Calculated properties

When CeBrCl2 in P21/m is calculated with r²SCAN+U, the field gradient Vzz (Br) is -8.22 ×10²¹ V/m², the field gradient's asymmetry (Br) is 0.61, the quadrupole coupling size (Br) is 61.4 MHz and the highest NQR line (Br) is 32.5 MHz.
We ran DFT (r2SCAN) on CeNa₂Rb₂O₄ in C2/m and found that its field gradient Vzz (Rb) is -8.97 ×10²¹ V/m², its field gradient's asymmetry (Rb) is 0.97, its quadrupole coupling size (Rb) is 29.0 MHz, its highest NQR line (Rb) is 16.6 MHz, its field gradient Vzz (Na) is 1.68 ×10²¹ V/m² and its field gradient's asymmetry (Na) is 0.84.
When GaPt₄La₂Sb₃ in P-4m2 is calculated with DFT (r2SCAN), the field gradient Vzz (La) is -2.63 ×10²¹ V/m², the field gradient's asymmetry (La) is 0.13, the quadrupole coupling size (La) is 13.1 MHz, the highest NQR line (La) is 2.80 MHz, the field gradient Vzz (Ga) is -4.81 ×10²¹ V/m² and the field gradient's asymmetry (Ga) is 0.00.
When MnZr₂ in P-3m1 is calculated with DFT (r2SCAN), the field gradient Vzz (Zr) is 0.42 ×10²¹ V/m², the field gradient's asymmetry (Zr) is 0.00, the quadrupole coupling size (Zr) is 1.80 MHz, the highest NQR line (Zr) is 0.539 MHz, the field gradient Vzz (Mn) is 3.18 ×10²¹ V/m² and the field gradient's asymmetry (Mn) is 0.00.